Relaxed structures from a DFT study of the reaction OH* + MeOH → OMe* + H2O (surface group's replacement) on hydroxylated hexagonal La2O3(0001), with 10.0 OH per nm²

They can include metastable forms and reference structures, such as a clean host or a free molecule. Learned potentials proposed many of the starting structures, and made any amorphous part.

A slab (CH16La36O61), relaxed in r2SCAN+rVV10 with the first 45 atoms held:
114
Lattice="11.7859 0 0 -5.893 10.2069 0 0 0 27.5" pbc="T T F"
O 1.963 1.134 6
O 5.891 1.134 6
O 9.82 1.134 6
O -0.001 4.536 6
O 3.927 4.536 6
O 7.856 4.536 6
O -1.966 7.938 6
O 1.963 7.938 6
O 5.891 7.938 6
La -0.001 2.267 6.603
La 3.928 2.267 6.603
La 7.856 2.267 6.603
La -1.965 5.67 6.603
La 1.963 5.67 6.603
La 5.892 5.67 6.603
La -3.93 9.072 6.603
La -0.001 9.072 6.603
La 3.928 9.072 6.603
O 3.926 0 8.106
O 7.855 0 8.106
O 11.784 0 8.106
O 1.962 3.402 8.106
O 5.891 3.402 8.106
O 9.82 3.402 8.106
O -0.002 6.805 8.106
O 3.926 6.805 8.106
O 7.855 6.805 8.106
La 1.96 1.131 9.585
La 5.888 1.131 9.585
La 9.817 1.131 9.585
La -0.005 4.533 9.585
La 3.924 4.533 9.585
La 7.853 4.533 9.585
La -1.969 7.936 9.585
La 1.96 7.936 9.585
La 5.888 7.936 9.585
O -0.004 2.265 10.241
O 3.924 2.265 10.241
O 7.853 2.265 10.241
O -1.968 5.668 10.241
O 1.96 5.668 10.241
O 5.889 5.668 10.241
O -3.933 9.07 10.241
O -0.004 9.07 10.241
O 3.924 9.07 10.241
O 5.875 1.058 12.012
O 1.885 1.157 12.044
O 9.897 1.178 12.04
O 5.887 7.932 11.96
O 3.969 4.571 12.107
O 7.782 4.562 12.084
O -1.904 7.875 12.104
O 1.939 7.92 12.131
O -0.006 4.552 12.246
La 3.893 2.221 12.682
La 7.858 2.211 12.689
La -2.063 5.634 12.741
La 2.034 5.651 12.743
La 5.888 5.776 12.727
La -3.947 9.057 12.726
La -0.009 9.087 12.671
La 3.991 9.114 12.744
La -0.003 2.253 12.81
O 5.841 2.794 14.21
O -5.697 9.872 14.234
O 2.414 3.2 14.315
O 9.219 3.238 14.334
O -4.018 7.088 14.277
O 4.046 7.288 14.304
O 3.672 0.121 14.352
O 8.159 0.247 14.405
H 5.867 3.665 14.683
O 0.047 8.708 15.018
O -1.616 5.848 15.109
O 1.718 5.856 15.11
O 5.837 5.203 15.239
O -0.097 2.341 15.449
La 1.887 1.159 15.631
La 5.907 7.774 15.736
La 5.845 0.81 15.78
La 3.664 4.605 15.836
La 8.074 4.731 15.773
La 9.593 1.434 15.909
La -1.968 7.984 15.949
La 2.112 8.036 15.876
La 0.024 4.624 16.138
O 4.003 2.292 16.67
O 7.353 2.549 16.727
O -4.091 9.247 16.785
O 4.394 9.46 16.769
O 3.924 6.659 17.208
O 7.982 6.561 17.333
O 0.07 6.898 17.291
O -1.916 3.656 17.379
O 1.694 9.971 17.378
H 3.865 2.202 17.619
H 3.925 9.348 17.604
O -1.192 9.729 17.551
H 7.468 2.308 17.652
O 1.974 4.186 17.723
H -4.044 9.032 17.72
H 1.003 9.826 18.038
H -1.906 10.176 18.015
H -0.023 7.326 18.147
O 1.71 1.724 18.231
H 1.814 2.739 18.193
H 3.969 6.713 18.166
H 9.574 3.786 18.283
H -3.774 6.553 18.292
H 1.966 4.897 18.371
H 0.186 0.41 18.609
H -0.284 2.119 18.679
C 0.512 1.404 18.923
H 0.669 1.405 20.007

A slab (CH16La36O61), relaxed in r2SCAN+rVV10 with the first 45 atoms held:
114
Lattice="11.7859 0 0 -5.893 10.2069 0 0 0 27.5" pbc="T T F"
O 1.963 1.134 6
O 5.891 1.134 6
O 9.82 1.134 6
O -0.001 4.536 6
O 3.927 4.536 6
O 7.856 4.536 6
O -1.966 7.938 6
O 1.963 7.938 6
O 5.891 7.938 6
La -0.001 2.267 6.603
La 3.928 2.267 6.603
La 7.856 2.267 6.603
La -1.965 5.67 6.603
La 1.963 5.67 6.603
La 5.892 5.67 6.603
La -3.93 9.072 6.603
La -0.001 9.072 6.603
La 3.928 9.072 6.603
O 3.926 0 8.106
O 7.855 0 8.106
O 11.784 0 8.106
O 1.962 3.402 8.106
O 5.891 3.402 8.106
O 9.82 3.402 8.106
O -0.002 6.805 8.106
O 3.926 6.805 8.106
O 7.855 6.805 8.106
La 1.96 1.131 9.585
La 5.888 1.131 9.585
La 9.817 1.131 9.585
La -0.005 4.533 9.585
La 3.924 4.533 9.585
La 7.853 4.533 9.585
La -1.969 7.936 9.585
La 1.96 7.936 9.585
La 5.888 7.936 9.585
O -0.004 2.265 10.241
O 3.924 2.265 10.241
O 7.853 2.265 10.241
O -1.968 5.668 10.241
O 1.96 5.668 10.241
O 5.889 5.668 10.241
O -3.933 9.07 10.241
O -0.004 9.07 10.241
O 3.924 9.07 10.241
O 5.882 1.049 12.016
O 1.89 1.161 12.038
O 5.883 7.933 11.962
O 9.888 1.173 12.05
O 3.971 4.57 12.103
O 7.78 4.573 12.078
O -1.912 7.882 12.122
O 1.941 7.91 12.133
O 0.004 4.558 12.25
La 3.904 2.216 12.673
La 7.858 2.224 12.691
La -2.058 5.626 12.747
La 5.885 5.777 12.727
La -3.964 9.077 12.738
La -0.002 9.074 12.661
La -0.003 2.247 12.805
La 2.043 5.648 12.752
La 3.991 9.109 12.752
O 5.843 2.793 14.2
O 6.031 9.865 14.222
O 2.486 3.18 14.325
O 9.209 3.285 14.317
O -4.035 7.145 14.299
O 4.043 7.265 14.312
O 3.644 0.148 14.411
O 8.122 0.28 14.449
H 5.88 3.662 14.679
O 0.045 8.69 15.007
O 1.733 5.811 15.142
O -1.648 5.876 15.112
O 5.852 5.199 15.236
O -0.077 2.357 15.359
La 5.891 0.802 15.745
La 1.944 1.289 15.711
La 5.903 7.813 15.718
La 3.685 4.59 15.847
La 8.078 4.741 15.8
La 9.652 1.455 15.888
La -2 8.025 15.903
La 2.093 7.99 15.92
La -0.005 4.636 16.177
O 4.16 2.271 16.706
O 7.398 2.505 16.701
O 4.23 9.379 16.677
O -4.15 9.411 16.905
O 3.894 6.591 17.263
O -3.856 6.707 17.307
O 0.064 6.894 17.275
O 1.849 3.57 17.405
O -1.941 3.744 17.366
H 7.58 2.376 17.64
H 4.071 9.254 17.617
O -1.19 9.686 17.55
O 1.495 9.788 17.576
H 4.061 2.25 17.662
H -4.083 8.819 17.662
H 0.631 9.647 18.005
H -1.936 10.089 18.002
H -0.032 7.288 18.146
H 8.238 0.465 18.249
H 9.565 3.313 18.179
H 8.03 6.489 18.238
H 3.86 6.616 18.222
H 1.963 3.517 18.357
O 8.973 1.182 18.553
C 9.729 0.681 19.633
H 10.756 1.054 19.571
H 3.874 9.79 19.629
H 9.306 0.99 20.596

A slab (CH16La36O61), relaxed in r2SCAN+rVV10 with the first 45 atoms held:
114
Lattice="11.7859 0 0 -5.893 10.2069 0 0 0 27.5" pbc="T T F"
O 1.963 1.134 6
O 5.891 1.134 6
O 9.82 1.134 6
O -0.001 4.536 6
O 3.927 4.536 6
O 7.856 4.536 6
O -1.966 7.938 6
O 1.963 7.938 6
O 5.891 7.938 6
La -0.001 2.267 6.603
La 3.928 2.267 6.603
La 7.856 2.267 6.603
La -1.965 5.67 6.603
La 1.963 5.67 6.603
La 5.892 5.67 6.603
La -3.93 9.072 6.603
La -0.001 9.072 6.603
La 3.928 9.072 6.603
O 3.926 0 8.106
O 7.855 0 8.106
O 11.784 0 8.106
O 1.962 3.402 8.106
O 5.891 3.402 8.106
O 9.82 3.402 8.106
O -0.002 6.805 8.106
O 3.926 6.805 8.106
O 7.855 6.805 8.106
La 1.96 1.131 9.585
La 5.888 1.131 9.585
La 9.817 1.131 9.585
La -0.005 4.533 9.585
La 3.924 4.533 9.585
La 7.853 4.533 9.585
La -1.969 7.936 9.585
La 1.96 7.936 9.585
La 5.888 7.936 9.585
O -0.004 2.265 10.241
O 3.924 2.265 10.241
O 7.853 2.265 10.241
O -1.968 5.668 10.241
O 1.96 5.668 10.241
O 5.889 5.668 10.241
O -3.933 9.07 10.241
O -0.004 9.07 10.241
O 3.924 9.07 10.241
O 5.91 1.056 12.013
O 1.888 1.175 12.048
O 5.89 7.934 11.961
O 9.888 1.154 12.05
O 4.006 4.554 12.072
O 7.808 4.573 12.111
O -1.96 7.922 12.137
O 1.881 7.87 12.109
O -0.005 4.564 12.248
La 3.931 2.209 12.697
La 7.886 2.225 12.687
La 2.07 5.627 12.74
La 5.884 5.778 12.734
La 3.925 9.048 12.713
La -0.007 9.086 12.678
La -0.003 2.267 12.783
La -2.046 5.652 12.753
La -4.004 9.11 12.75
O 5.961 2.768 14.23
O 3.983 7.068 14.242
O 9.363 3.219 14.329
O 2.63 3.257 14.35
O -4.07 7.329 14.339
O 5.627 9.827 14.272
O 8.091 0.091 14.358
O 3.615 0.245 14.432
H 5.906 3.645 14.687
O -0.085 8.693 15.032
O 1.578 5.835 15.097
O -1.758 5.87 15.127
O 5.941 5.199 15.229
O 0.132 2.349 15.309
La 9.942 1.138 15.596
La 5.964 0.802 15.809
La 3.704 4.747 15.804
La 5.823 7.788 15.754
La 2.202 1.447 15.925
La 8.099 4.583 15.867
La -2.155 8.042 15.896
La 1.967 7.976 15.885
La -0.055 4.595 16.094
O 7.829 2.251 16.672
O 4.468 2.574 16.741
O -4.45 9.479 16.747
O 4.041 9.255 16.832
O 7.834 6.676 17.233
O 3.827 6.545 17.315
O -0.047 6.909 17.314
O 1.889 3.639 17.354
O -1.709 10.023 17.381
H 7.933 2.004 17.598
H -4.118 9.299 17.633
H 3.505 9.429 17.618
O 1.346 9.745 17.551
H 4.34 2.412 17.681
O -1.986 4.237 17.745
H 0.641 9.282 18.019
O 10.492 1.828 18.08
H 3.866 7.047 18.131
H -1.596 2.794 18.157
H 7.755 6.613 18.188
H 2.097 3.789 18.279
H 0.018 6.958 18.272
H -1.476 10.062 18.312
H -1.951 4.975 18.359
H 10.94 0.207 19.224
C 10.406 1.154 19.32
H 9.366 0.939 19.596
H -0.915 1.739 20.12

A slab (CH16La36O61), relaxed in r2SCAN+rVV10 with the first 45 atoms held:
114
Lattice="11.7859 0 0 -5.893 10.2069 0 0 0 27.5" pbc="T T F"
O 1.963 1.134 6
O 5.892 1.134 6
O 9.82 1.134 6
O -0.001 4.536 6
O 3.927 4.536 6
O 7.856 4.536 6
O -1.966 7.938 6
O 1.963 7.938 6
O 5.892 7.938 6
La -0.001 2.267 6.603
La 3.928 2.267 6.603
La 7.856 2.267 6.603
La -1.965 5.67 6.603
La 1.963 5.67 6.603
La 5.892 5.67 6.603
La -3.93 9.072 6.603
La -0.001 9.072 6.603
La 3.928 9.072 6.603
O 3.926 0 8.106
O 7.855 0 8.106
O 11.784 0 8.106
O 1.962 3.402 8.106
O 5.891 3.402 8.106
O 9.82 3.402 8.106
O -0.002 6.805 8.106
O 3.926 6.805 8.106
O 7.855 6.805 8.106
La 1.96 1.131 9.585
La 5.888 1.131 9.585
La 9.817 1.131 9.585
La -0.005 4.533 9.585
La 3.924 4.533 9.585
La 7.853 4.533 9.585
La -1.969 7.936 9.585
La 1.96 7.936 9.585
La 5.888 7.936 9.585
O -0.004 2.265 10.241
O 3.924 2.265 10.241
O 7.853 2.265 10.241
O -1.968 5.668 10.241
O 1.96 5.668 10.241
O 5.889 5.668 10.241
O -3.933 9.07 10.241
O -0.004 9.07 10.241
O 3.924 9.07 10.241
O 5.882 1.049 12.014
O 1.891 1.161 12.039
O 9.888 1.173 12.048
O 5.883 7.933 11.96
O 3.971 4.569 12.101
O 7.78 4.573 12.078
O -1.913 7.883 12.121
O 1.94 7.91 12.135
O 0.004 4.558 12.249
La 3.905 2.214 12.674
La 7.859 2.223 12.689
La -2.058 5.626 12.745
La 5.884 5.777 12.727
La -3.965 9.078 12.739
La -0.002 9.074 12.661
La -0.004 2.247 12.806
La 2.044 5.648 12.752
La 3.991 9.11 12.753
O 5.847 2.79 14.201
O 6.021 9.867 14.219
O 2.492 3.178 14.33
O 9.215 3.281 14.311
O -4.038 7.144 14.298
O 4.043 7.262 14.308
O 3.645 0.147 14.412
O 8.124 0.277 14.443
H 5.88 3.659 14.678
O 0.045 8.688 15.006
O 1.734 5.807 15.143
O -1.648 5.876 15.11
O 5.85 5.198 15.237
O -0.073 2.358 15.356
La 5.895 0.798 15.746
La 1.947 1.291 15.715
La 5.903 7.808 15.72
La 8.077 4.737 15.795
La 9.658 1.452 15.881
La 3.686 4.586 15.853
La -2.001 8.024 15.904
La 2.094 7.988 15.913
La -0.005 4.638 16.177
O 4.165 2.267 16.711
O 7.405 2.501 16.698
O 4.232 9.38 16.681
O -4.148 9.405 16.899
O 3.895 6.592 17.259
O -3.859 6.7 17.302
O 0.067 6.892 17.275
O 1.848 3.558 17.405
O -1.942 3.748 17.363
H 7.588 2.368 17.636
H 4.039 9.24 17.613
O -1.184 9.681 17.552
O 1.51 9.786 17.572
H 4.064 2.251 17.667
H -4.08 8.822 17.664
H 0.648 9.646 18.004
H -1.924 10.091 18.008
H -0.024 7.295 18.143
H 9.554 3.315 18.171
H 8.032 6.485 18.234
H 3.862 6.624 18.218
H 8.276 0.464 18.259
H 1.931 3.496 18.359
O 8.988 1.195 18.559
H 4.483 10.106 19.435
C 9.723 0.751 19.677
H 10.362 1.564 20.029
H 9.063 0.452 20.499

A slab (CH14La36O60), relaxed in r2SCAN+rVV10 with the first 45 atoms held:
111
Lattice="11.7859 0 0 -5.893 10.2069 0 0 0 27.5" pbc="T T F"
O 1.963 1.134 6
O 5.891 1.134 6
O 9.82 1.134 6
O -0.001 4.536 6
O 3.927 4.536 6
O 7.856 4.536 6
O -1.966 7.938 6
O 1.963 7.938 6
O 5.891 7.938 6
La -0.001 2.267 6.603
La 3.928 2.267 6.603
La 7.856 2.267 6.603
La -1.965 5.67 6.603
La 1.963 5.67 6.603
La 5.892 5.67 6.603
La -3.93 9.072 6.603
La -0.001 9.072 6.603
La 3.928 9.072 6.603
O 3.926 0 8.106
O 7.855 0 8.106
O 11.784 0 8.106
O 1.962 3.402 8.106
O 5.891 3.402 8.106
O 9.82 3.402 8.106
O -0.002 6.805 8.106
O 3.926 6.805 8.106
O 7.855 6.805 8.106
La 1.96 1.131 9.585
La 5.888 1.131 9.585
La 9.817 1.131 9.585
La -0.005 4.533 9.585
La 3.924 4.533 9.585
La 7.853 4.533 9.585
La -1.969 7.936 9.585
La 1.96 7.936 9.585
La 5.888 7.936 9.585
O -0.004 2.265 10.241
O 3.924 2.265 10.241
O 7.853 2.265 10.241
O -1.968 5.668 10.241
O 1.96 5.668 10.241
O 5.889 5.668 10.241
O -3.933 9.07 10.241
O -0.004 9.07 10.241
O 3.924 9.07 10.241
O 5.892 1.047 12.014
O 1.892 1.171 12.042
O 9.885 1.168 12.042
O 5.892 7.928 11.959
O 3.992 4.57 12.089
O 7.799 4.576 12.094
O -1.941 7.897 12.129
O 1.913 7.891 12.123
O -0.009 4.565 12.264
La 3.92 2.218 12.68
La 7.865 2.222 12.675
La 2.053 5.64 12.744
La 5.889 5.78 12.735
La -0.009 9.07 12.663
La 3.97 9.088 12.743
La -0.002 2.246 12.793
La -2.058 5.642 12.763
La -3.992 9.1 12.755
O 5.909 2.79 14.199
O 5.82 9.855 14.219
O 2.558 3.235 14.334
O 9.259 3.226 14.325
O 4.031 7.168 14.29
O -4.04 7.26 14.338
O 3.631 0.223 14.408
O 8.132 0.174 14.399
H 5.9 3.658 14.678
O -0.036 8.668 15.009
O 1.669 5.847 15.114
O 5.917 5.196 15.245
O -1.731 5.83 15.162
O 0.041 2.347 15.317
La 5.907 0.787 15.745
La 9.784 1.341 15.738
La 5.867 7.821 15.745
La 2.094 1.395 15.813
La 3.705 4.697 15.811
La 8.088 4.615 15.877
La -2.087 8.011 15.928
La 2.04 8.013 15.895
La -0.004 4.619 16.14
O 7.565 2.34 16.734
O 4.325 2.438 16.699
O -4.253 9.403 16.794
O 4.213 9.399 16.833
O 3.85 6.609 17.269
O 7.914 6.618 17.301
O 0.016 6.888 17.296
O -1.815 3.545 17.381
O 1.891 3.583 17.371
O -1.411 9.832 17.468
O 1.474 9.821 17.485
H 7.635 1.897 17.589
H 4.217 2.384 17.653
H -4.143 9.167 17.719
H 3.726 9.371 17.665
H 0.691 9.528 17.972
H 3.864 6.817 18.206
H 0.01 7.102 18.232
H 9.647 3.388 18.27
H 2.058 3.601 18.316
H 7.906 6.607 18.261
C 4.063 0.072 18.708
H 3.147 0.7 18.662
H 4.829 0.683 19.221
H -2.074 9.452 19.398
